We ran DFT (PBEsol) on a freestanding sheet of Ga₆Te₃SeS₂ (remark: doubtful: the cell and its end members may not have kept one structure) and found that its enthalpy of mixing from the two-dimensional end members Ga₂TeSe and Ga₂TeS of the same structure type is -1.612 meV per atom.